Computed values

Task: estimate the DFT (r2SCAN) result for the (111) surface of Mn7Pd9 in I4/mmm, tetragonal.
Answer: r2SCAN molecular adsorption energy of H2S -0.47 eV

Q: What does hybrid DFT (HSE06) give for Ba7SrPb6Ti2O24 in R32, rhombohedral?
A: The enthalpy of formation is -2.0 eV atom⁻¹.

Task: estimate the r2SCAN+rVV10 result for AlPS4 in P-42c, tetragonal.
Answer: enthalpy of formation -0.7 eV atom⁻¹

Q: What does DFT (r2SCAN) give for ordered Ga0.2Al0.8P in P2_1, monoclinic?
A: The enthalpy of formation is -0.7 eV atom⁻¹.

Task: estimate the hybrid DFT (HSE06) result for Al35NbN36 in P3m1, trigonal.
Answer: computed Eg (with SOC) 2.24 eV

Task: estimate the r2SCAN+U result for O1-CoO2 in P-3m1, trigonal.
Answer: enthalpy of formation -0.8 eV atom⁻¹

Task: estimate the DFT (r2SCAN) result for ThCuAl in P63/mmc.
Answer: magnetic moment per atom 0.0 μ_B/atom

Q: What does r2SCAN+rVV10 give for Bi2MgO4 in P21/c?
A: The bulk elastic modulus is 47 GPa.

Q: What does r2SCANh give for BaCa11Si4Se10 in P2_1/m, monoclinic?
A: The magnetic moment per atom is 0.0 μ_B/atom.

Q: What does r2SCAN+rVV10 give for KHgAs in P63/mmc?
A: The enthalpy of formation is -0.5 eV atom⁻¹.

Q: What does r2SCAN+rVV10 give for Sn2Se3 in P2_1/m, monoclinic?
A: The atomic volume is 27 A^3/atom.

Task: estimate the r2SCAN+rVV10 result for Ca3Pb4S7 in C2/m, monoclinic.
Answer: atomic volume 25 A^3/atom

Task: estimate the DFT (r2SCAN) result for RuAsP in Pmn2_1, orthorhombic.
Answer: enthalpy of formation -0.6 eV atom⁻¹

Q: What does r2SCANh give for Zn26AuO27 in I4/mmm, tetragonal?
A: The atomic volume is 10 A^3/atom.

Task: estimate the DFT (r2SCAN) result for In2GaAlAs4 in I-4, tetragonal.
Answer: elastic shear modulus 37 GPa and Young's modulus (Y) 93 GPa

Q: What does DFT (r2SCAN) give for the (210) surface of Hf3Ge in P4_2/n, tetragonal?
A: The vacuum work function is 3.6 eV.